Simulation summary

WNaO3 [Pm-3m], temperature: 1200; PET-MAD corrected by r²SCAN; mean linear thermal expansion from 300 K to 1200 K in dynamics under a potential corrected by DFT 9.0 10⁻⁶/K; largest less least expansion among the cell's axes, from 300 K to 1200 K, in dynamics under a potential corrected by DFT 0.0 10⁻⁶/K; size of the mean linear thermal expansion from 300 to 1200 K 9.0 10⁻⁶/K
VTaO5 [P4/n], temperature: 1200; PET-MAD corrected by r²SCAN; mean linear thermal expansion from 300 K to 1200 K in dynamics under a potential corrected by DFT 1.7 10⁻⁶/K; largest less least expansion among the cell's axes, from 300 K to 1200 K, in dynamics under a potential corrected by DFT 6.6 10⁻⁶/K; size of the mean linear thermal expansion from 300 to 1200 K 1.7 10⁻⁶/K
Ta2BaO6 [Fm-3m], temperature: 1200; PET-MAD corrected by r²SCAN; mean linear thermal expansion from 300 K to 1200 K in dynamics under a potential corrected by DFT 6.9 10⁻⁶/K; largest less least expansion among the cell's axes, from 300 K to 1200 K, in dynamics under a potential corrected by DFT 0.0 10⁻⁶/K; size of the mean linear thermal expansion from 300 to 1200 K 6.9 10⁻⁶/K
quartz-type BPO4 [P3121]; PET-MAD corrected by r²SCAN; mean linear thermal expansion from 300 K to 1200 K in dynamics under a potential corrected by DFT 12.7 10⁻⁶/K; size of the mean linear thermal expansion from 300 to 1200 K 12.7 10⁻⁶/K; largest less least expansion among the cell's axes, from 300 K to 1200 K, in dynamics under a potential corrected by DFT 8.6 10⁻⁶/K